Calculated properties

Compound; System; Theory; Remark; Result
silylated alpha-cristobalite SiO2 (101) surface, 2.4 O-SiMe3 and 2.4 OH per square nanometer; etch step (*O)Si(CH3)3 + H2O(g) → (*O)Si(CH3)2(OH) + CH4(g) (H2O replacing CH3), 1.63 nm² cell; ωB97M-V//r2SCAN+rVV10 with a CCSD(T) cluster correction; not checked against measurements; "pre-reaction adsorption energy, negative for a bound state -0.76 eV; overall reaction energy, separated reactants to separated products -1.59 eV; energy change from the separated reactants to the products as adsorbed, desorption not included -1.56 eV"
lone Pd adatom on a suspended 1H-MoS2 sheet, one layer thick, with a 21.8° tilt boundary of pentagons and heptagons with Mo-Mo bonds; at the transition state for passing through; r2SCAN+rVV10; -; sheet distortion energy (E_dist) 1.71 eV
Br⁻ formation from gaseous IrBr4 by electron-induced ion-pair dissociation, leaving IrBr3⁺; -; CCSD(T)//ωB97X-D3(BJ); "not checked against measurements; a ground state's spin is unsure"; thermochemical threshold at 0 K 7.63 eV
TiCl4 adsorbed on fluorinated wurtzite ZnO(10-10), with 11.9 F per nm²; coverage 0.75 per nm², reacted: split into TiCl3 (on F, O and Zn) and Cl (on Zn), 1 Ti-Cl bond opened; HSE06-D3//r2SCAN+rVV10; "not checked against measurements; the surface is metastable, as it has a lower form; other products may be lower"; reaction energy for chemisorption from the gas, with reaction at the surface (negative = exothermic) -2.08 eV